Computed values

When Na$_3$LiCl$_2$I$_2$ in C2 is calculated with r2SCAN meta-GGA (remark: doubtful), the hole effective mass (harmonic mean over directions) is 5.009 mₑ.
We ran r2SCAN meta-GGA on BaCa$_2$Bi$_2$ in P-3m1 and found that its hole effective mass (harmonic mean over directions) is 0.415 mₑ.
We ran DFT (PBEsol) on CsNa$_2$Sb in Fm-3m and found that its hole effective mass (harmonic mean over directions) is 0.201 mₑ, its VRH shear modulus G is 9.78 GPa, its Young's modulus (Voigt–Reuss–Hill average) is 25.10 GPa, its elastic stiffness constant C$_{11}$ is 38.87 GPa and its elastic stiffness constant C$_{12}$ is 9.45 GPa.
When KAlS2 in R-3m is calculated with r2SCAN meta-GGA, the hole effective mass (harmonic mean over directions) is 0.791 mₑ.
When MgSc2HfO6 in R-3 is calculated with r2SCAN meta-GGA, the hole effective mass (harmonic mean over directions) is 2.844 mₑ.
We ran DFT (PBEsol) on BeZnCd$_4$S$_6$ in Cm and found that its hole effective mass (harmonic mean over directions) is 0.409 mₑ, its VRH shear modulus G is 24.22 GPa, its Young's modulus (Voigt–Reuss–Hill average) is 65.02 GPa, its maximum zone-centre phonon frequency ω$_{max}$ of the modelled cell is 502.3 1/cm, its BeCd$_2$S$_3$–ZnCd$_2$S$_3$ mixing energy (Cmc21 endmembers as reference) is 3.472 meV/atom and its isotropic Poisson ratio (VRH) is 0.342.
When Sr$_4$MgTe$_5$ in I4/mmm is calculated with DFT (PBEsol), the hole effective mass (harmonic mean over directions) is 0.348 mₑ, the VRH shear modulus G is 22.16 GPa, the Young's modulus (Voigt–Reuss–Hill average) is 55.39 GPa, the elastic stiffness constant C$_{11}$ is 64.18 GPa and the elastic stiffness constant C$_{12}$ is 32.60 GPa.
We ran optPBE-vdW on Mg$_2$Cd$_2$HgSeTe$_4$ in Cm and found that its hole effective mass (harmonic mean over directions) is 0.219 mₑ and its Cd$_4$HgSeTe$_4$–Mg$_4$HgSeTe$_4$ mixing energy (Imm2 endmembers as reference) is 2.018 meV/atom.